Calculated properties

DFT-PBEsol run on Pb3S2Se (110) surface in #139, 12.2 Å thick film (remark: doubtful: it includes the strain energy of another functional's geometry) finished: surface energy = 0.24 J/m2
SevenNet-0 (machine-learned potential) run on BaCaLiMgZn2 in Pm finished: bulk modulus = 24 GPa